crystal  space group  functional  ρ [g/cc]  ⟨dNN⟩ [Å]
CoFe₃N₄  Fmm2  r2SCAN  6.291  1.818